Simulation summary

WC gives CuTi (Pm-3m) (on the lattice of CuHf) a magnetic moment of 0.45 μB per atom.

DFT-LDA gives MnTiTe4 (C2/m) a magnetic moment of 0.51 μB per atom.

DFT-LDA predicts that Mn4SSe2Te (Pmm2) (at 2 GPa) has a magnetic moment of 2.47 μB per atom.

r2SCAN meta-GGA gives Fe5Ni6Al (Immm) (+1.5% uniaxial strain along [001]) a magnetic moment of 1.44 μB per atom.